| formula | symmetry | case | method | remark | result |
|---|---|---|---|---|---|
| orthorhombic C3 Hf2 Zr1(001) | Immm, orthorhombic | 4.9 Å film | PBE | - | DOS within ~0.2 eV of E$_{F}$ 0.518 states/eV per atom |
| monoclinic Hf2 I3 P3 | Pm, monoclinic | sheet, 1 layer | PBE | - | DOS within ~0.2 eV of E$_{F}$ 0.242 states/eV per atom |
| hexagonal In1 Sc2 | P6$_{3}$/mmc, hexagonal | - | PBE | - | DOS within ~0.2 eV of E$_{F}$ 1.375 states/eV per atom |
| orthorhombic O4 Ti1 V1 | Cmmm, orthorhombic | - | PBE | - | DOS within ~0.2 eV of E$_{F}$ 0.465 states/eV per atom; degree of spin polarisation around E$_{F}$ 99.72 %; maximum local spin moment 0.934 Bohr magnetons |
| cubic In2 Pt1(111) | Fm$\bar{3}$m, cubic | 11.0 Å film | PBEsol | doubtful | DOS within ~0.2 eV of E$_{F}$ 0.464 states/eV per atom |
| W3Mo2 | - | (100) film, about 13 Å thick ({211} on the underlying cubic axes), with Ta for the outermost W | WC | - | DOS within ~0.2 eV of E$_{F}$ 0.724 states/eV per atom |
| orthorhombic ordered Mo$_{0.75}$W$_{0.25}$Si$_{2}$(010) | Immm, orthorhombic | 11.8 Å film | rSCAN | - | DOS within ~0.2 eV of E$_{F}$ 0.274 states/eV per atom |
| SrAlSi | P-6m2 | (11-20) surface, 10.6 Å film | WC | - | DOS within ~0.2 eV of E$_{F}$ 0.428 states/eV per atom |
| CsCl-type YCu(110) | - | 7.3 Å film | PBE | - | DOS within ~0.2 eV of E$_{F}$ 0.862 states/eV per atom |
| fluorite-type Al$_{2}$Cu(110) | - | 4.0 Å film | PBEsol | doubtful: the k-mesh, or the interpolation on it, may be too coarse | DOS within ~0.2 eV of E$_{F}$ 0.417 states/eV per atom |
| Li2RhGa | F-43m | (110) surface, 8.4 Å film | PBEsol | - | DOS within ~0.2 eV of E$_{F}$ 0.432 states/eV per atom |
| orthorhombic WTe$_{2}$ | - | sheet, 2 layers | PBE+D3(BJ) | - | DOS within ~0.2 eV of E$_{F}$ 0.187 states/eV per atom |
| tetragonal Cd(001) | I4/mmm, tetragonal | 10.1 Å film | PBEsol | doubtful | DOS within ~0.2 eV of E$_{F}$ 0.490 states/eV per atom |
| tetragonal O4 Ti1 W1(100) | I$\bar{4}$m2, tetragonal | 5.8 Å film | PBEsol | - | DOS within ~0.2 eV of E$_{F}$ 0.505 states/eV per atom |
| tetragonal Pb1 Sc1 Y1(100) | I4/mmm, tetragonal | 6.7 Å film | PBE | - | DOS within ~0.2 eV of E$_{F}$ 1.550 states/eV per atom |
| tetragonal Ga3 Zr1(100) | I4/mmm, tetragonal | 7.8 Å film | LDA | - | DOS within ~0.2 eV of E$_{F}$ 0.629 states/eV per atom |
| β-SrSi$_{2}$ | I4$_{1}$/amd, tetragonal | - | PBEsol+D3(BJ) | - | DOS within ~0.2 eV of E$_{F}$ 0.305 states/eV per atom |
| tetragonal N4 P1 Sc5 | I4/m, tetragonal | - | PBE | - | DOS within ~0.2 eV of E$_{F}$ 0.063 states/eV per atom |
| tetragonal Li2 Sn5(100) | P4/mbm, tetragonal | 15.2 Å film | RPBE+D3 | - | DOS within ~0.2 eV of E$_{F}$ 0.342 states/eV per atom |
| tetrataenite (NiFe) | - | (101)-oriented surface, 8.2 Å film | LDA | - | DOS within ~0.2 eV of E$_{F}$ 0.960 states/eV per atom; degree of spin polarisation around E$_{F}$ -64.14 %; maximum local spin moment 2.794 Bohr magnetons |
| Cu | - | (001) film, about 7 Å thick, with Sb for the outermost Cu | WC | - | DOS within ~0.2 eV of E$_{F}$ 0.283 states/eV per atom |
| orthorhombic Ti1 W4(010) | Fmmm, orthorhombic | 6.7 Å film | PBE | - | DOS within ~0.2 eV of E$_{F}$ 1.084 states/eV per atom |
| monoclinic ordered Hf$_{0.5}$Zr$_{0.5}$In(010) | P2$_{1}$/m, monoclinic | 6.1 Å film | PBEsol | - | DOS within ~0.2 eV of E$_{F}$ 0.979 states/eV per atom |
| trigonal Al1 In2 P3 | P$\bar{3}$m1, trigonal | - | PBE | - | DOS within ~0.2 eV of E$_{F}$ 0.471 states/eV per atom |
| MgYTl | P-62m | (10-10) surface, 13.1 Å film | r2SCAN | - | DOS within ~0.2 eV of E$_{F}$ 0.588 states/eV per atom |
| B20 MnSi(001) | - | 4.5 Å film | PBEsol | - | DOS within ~0.2 eV of E$_{F}$ 0.638 states/eV per atom; degree of spin polarisation around E$_{F}$ -26.32 %; maximum local spin moment 2.576 Bohr magnetons |
| hexagonal C1 In1 Nb1 Ti1 | P$\bar{6}$m2, hexagonal | - | PBE | - | DOS within ~0.2 eV of E$_{F}$ 0.374 states/eV per atom; Hill shear modulus 91.49 GPa; Young's modulus E in the Hill approximation 227.0 GPa; elastic constant C$_{11}$ 270.1 GPa; elastic constant C$_{12}$ 96.02 GPa; elastic constant C$_{13}$ 82.65 GPa |
| VGeSi | F222 | (110) surface, 6.1 Å film | PBE | - | DOS within ~0.2 eV of E$_{F}$ 0.594 states/eV per atom |
| tetragonal Al2 Co1 Ni1(110) | P4/mmm, tetragonal | 6.0 Å film | PBEsol | - | DOS within ~0.2 eV of E$_{F}$ 0.666 states/eV per atom |
| tetragonal N1 Zr2 | P4$_{2}$/mnm, tetragonal | - | PBE | - | DOS within ~0.2 eV of E$_{F}$ 0.509 states/eV per atom |
| cubic Re1 Te2(001) | Pa$\bar{3}$, cubic | 13.1 Å film | optB88-vdW | - | DOS within ~0.2 eV of E$_{F}$ 0.610 states/eV per atom |
| Si2CGe | P3m1 | (11-20) surface, 5.2 Å film | PBEsol | - | DOS within ~0.2 eV of E$_{F}$ 0.212 states/eV per atom |